DFT results

amorphous SiO2 with 4.1 OH/nm², loss peak (mostly the antisymmetric deformation of CH3 bonded to N) in the infrared difference spectrum (after less before, reacting groups only, field normal to the surface, 20 cm-1 line width) of the step O-H* + (O)2Hf(C5H5)(NMe2)* → (O)3Hf(C5H5)* + HNMe2 (earlier: HfCp(NMe2)3 binds at O-H and loses NMe2 as HNMe2, then the grafted group loses NMe2 as HNMe2 to another O-H), 1.5 nm² cell
functional: r²SCAN+rVV10
remark: such values missed their lab check in r2SCAN+rVV10; one small patch, and a learned potential made the glass; the product may have lower forms
harmonic wavenumber: 1473 cm-1

hydroxylated monoclinic HfO2(001), with 7.6 bridging OH per nm², band of the bend of OH bonded to two Hf (mixed with the antisymmetric Hf-O stretch of OH bonded to two Hf; symmetric Hf-O stretch of OH bonded to two Hf; the 4th highest in wavenumber of 5 such; one mode per cell) at the reacting site before the step O-H* + HfCl4 → O-HfCl3* + HCl, 1.1 nm² cell
functional: r²SCAN+rVV10
remark: such values missed their lab check in r2SCAN+rVV10; less sure, as it couples to atoms that were held
harmonic wavenumber: 489 cm-1

pristine Ru(0001), band of the antisymmetric deformation of CH3 bonded to Ru and Si (the lower in wavenumber of 2 such; 2 modes per cell) at the reacting site after the step SiHMe3 → SiMe3* + H*, 1.0 nm² cell
functional: r²SCAN+rVV10
remark: such values missed their lab check in r2SCAN+rVV10; the product may have lower forms
harmonic wavenumber (intensity-weighted mean): 1335 cm-1
harmonic wavenumber with D in place of H: 955 cm-1